Computed values

Calculations on monoclinic cesium tetraiodocadmate (P2₁/m) with DFT (PBEsol) yield a calculated E_g of 2.75 eV. With HSE06+D3, we obtain for Al2Se5 (C2/m) (at 4.5 GPa) a calculated E_g of 1.97 eV. Calculations on SrSbAsO₆ (P312) (+1.5% shear strain between [1-100] and [0001]) with DD-RSH-CAM yield a calculated E_g of 6.90 eV. Calculations on Sc₂GeO₄ (Fd-3m) (at 12 GPa) with HSE06 hybrid DFT yield a calculated E_g of 2.84 eV. Calculations on PbFeHf₂ (Cmcm) with HSE06 hybrid DFT yield a calculated E_g of 0.00 eV. Calculations on In₃N₂Sb (P31m) with HSE06 hybrid DFT yield a calculated E_g of 0.00 eV. Calculations on KMg2F5 (Immm) with PBEsol+D3 yield a calculated E_g of 6.34 eV. With DFT (PBEsol), we obtain for Cd₄CaSr₅ (P4/mmm) (-2% biaxial strain in the (001) plane) a calculated E_g of 0.00 eV. As measured, GeS (orthorhombic) has a band gap of 1.6 eV (indirect). With DFT-LDA, we obtain for GeS (germanium monosulfide) (Imm2) a calculated E_g of 0.00 eV. With HSE06 hybrid DFT, we obtain for Sc2AsSb (R-3m) a calculated E_g of 0.00 eV. Experiment gives unstrained V2Ir (phase not stated) a band gap of 0 eV (a metal, no gap). Calculations on V2Ir (Fd-3m) (on the lattice of Cr2Ir) with DFT (PBEsol) yield a calculated E_g of 0.00 eV. Calculations on Ge₆SSeTe₄ (P-3m1) with DFT-LDA yield a calculated E_g of 0.31 eV. Calculations on HfSc₂MgO₆ (P-6m2) with vdW-DF3-opt1 yield a calculated E_g of 0.47 eV. With HSE06 hybrid DFT, we obtain for InAg₂SbSe₄ (Fmm2) a calculated E_g of 0.97 eV. With SCAN, we obtain for Sc₂OS₂ (P4/nmm) (+2.4% biaxial strain in the (001) plane) a calculated E_g of 0.26 eV. Calculations on D019 WCo3 (P63/mmc) (+1.2% biaxial strain in the (0001) plane) with MS-PBEl yield a calculated E_g of 0.00 eV. With PBEsol+DMFT, we obtain for ZrTaV4 (I212121) a calculated E_g of 0.00 eV. Calculations on Zn₂MoTi₂Zr (Cmmm) with HSE12s yield a calculated E_g of 0.00 eV. With DFT-LDA, we obtain for HfSc₂O (P6₃/mmc) a calculated E_g of 0.00 eV. With r²SCAN+rVV10, we obtain for Re₂Nb₂S₇Te (Pm) (+1% uniaxial strain along [010]) a calculated E_g of 0.58 eV. Calculations on NiPdCo₂Sn₄ (Amm2) with HSE06 hybrid DFT yield a calculated E_g of 0.00 eV. Calculations on PdCr₂Te₆ (P-31m) with HSE06 hybrid DFT yield a calculated E_g of 0.00 eV. Calculations on Ni₂PdPt₂Co₃ (Pmmm) (+2.4% uniaxial strain along [001]) with DFT (PBEsol) yield a calculated E_g of 0.00 eV. With OFR2, we obtain for ZnCo₃Mn₅Nb₃ (P3m1) (+0.75% uniaxial strain along [0001]) a calculated E_g of 0.00 eV.